DFT results

When Cr2Ru5Rh5 (Pmma) (2 + 2 superlattice) is calculated with r²SCAN, the crystal density is 11.68 g/cm³, the average nearest-neighbor distance is 2.608 Å, the lattice constant a is 3.773 Å, the b is 11.20 Å, the c-axis lattice parameter is 7.564 Å and the mean interatomic distance between rhodium and its 12 nearest neighbouring atoms is 2.682 Å.
When trigonal SrNa₂SeS (P3̄m1, trigonal) (superlattice with 4/4 periodicity) is calculated with SOGGA, the formation enthalpy is -1.40 eV atom⁻¹.
We ran HSE06 on CaLaTeSe (P4/mmm) (3 + 3 superlattice) and found that its formation enthalpy is -1.94 eV atom⁻¹.
When hexagonal Rh₃PuB₂ (P6/mmm, hexagonal) is calculated with LDA, the net magnetization is 0.88 μ_B/atom.
When rhombohedral SmLiTeSe (R3m, rhombohedral) (superlattice with 1/1 periodicity) is calculated with PET-OMat-S (machine-learned potential), the bulk modulus is 35 GPa.
When orthorhombic Pt₃Fe₃Nb₂ (Pmmm, orthorhombic) is calculated with v2-sregTM, the density of states within about 0.4 eV of the Fermi energy is 0.567 states/eV per atom, the degree of spin polarisation around EF is -52.89 % and the maximum local spin moment is 2.411 μ_B.
When orthorhombic FeN₂ (Pnnm, orthorhombic) is calculated with PBEsol, the cell volume per atom is 7.4 Å³ per atom.
When monoclinic AlLaSe₂ (Pm, monoclinic) is calculated with PBEsol, the bulk modulus is 66 GPa.